Calculated properties

formula	case	method	remark	result
amorphous HfO2 surface with an OH density of 6.7 nm⁻²	reaction O-H* + HfCp(NMe2)3 → O-Hf(C5H5)(NMe2)2* + HNMe2 (HfCp(NMe2)3 = (cyclopentadienyl)tris(dimethylamido)hafnium) at a full inhibitor layer of benzenethiol (bound by PhSH + OH* → C6H5S* + H2O; 4.2 per nm²), 1.19 nm² cell, gas at 10 Pa	transition-state theory on ωB97M-V//r²SCAN+rVV10	not checked against measurements; a higher saddle may lie on the way; a surface atom is drawn up, over an unknown barrier; an unconfirmed saddle; one patch of a glass that a learned potential made; the separated products may be too high; with estimated vibrations	log10 of the net rate per site in s⁻¹, ignoring competing reactions (150 °C) -32.3; log10 of the net rate per site in s⁻¹, ignoring competing reactions (250 °C) -27.5; log10 of the net rate per site in s⁻¹, ignoring competing reactions (350 °C) -24.2
reaction Si2* → 2 Si* on Si-terminated CoSi2(111)	-	r²SCAN+rVV10//rev-vdW-DF2	the same calculation in rev-vdW-DF2 missed its lab check	activation barrier from the adsorbed reactant 0.30 eV